| Formula | Symmetry | Case | Theory | Bader charge on Y for defect charge state q = 0 [e] |
|---|---|---|---|---|
| rhombohedral Bi2Te3 | R-3m | Y on Bi's site | r²SCAN+rVV10 | 1.86 |